First-principles data

Formula  Symmetry  Theory  Density ρ [g/cm³]  Average nearest-neighbour interatomic distance [Å]  Unit-cell edge length a [Å]  Unit cell dimension c [Å]  Mean bond length between the In site and its 6 nearest neighbours [Å]
LaInSeTe  R3m  HSE06  5.487  3.150  4.507  23.76  3.430